{"formula": "rock-salt ZnO", "case": "-1.5% strain along the [111] axis, no transverse cell relaxation", "xc": "DFT-r2SCAN", "remark": "doubtful", "reciprocal of the direction-averaged inverse hole effective mass [m0]": 0.775, "experiment": "unstrained ZnO (P63mc): hole mass = 0.59 m_e (overall value)"}
{"formula": "PbGe2Cl6", "sg": "No. 12", "case": "uniaxially strained by -1% along [100]", "xc": "DFT-r2SCAN", "reciprocal of the direction-averaged inverse hole effective mass [m0]": 2.529}
{"formula": "CaMg5Se6", "sg": "C2/m", "xc": "WC", "reciprocal of the direction-averaged inverse hole effective mass [m0]": 0.354}
{"formula": "CsKAu2Cl8", "sg": "C2", "case": "+4.5% shear strain between [010] and [001]", "xc": "DFT-PBEsol", "remark": "doubtful", "reciprocal of the direction-averaged inverse hole effective mass [m0]": 6.109}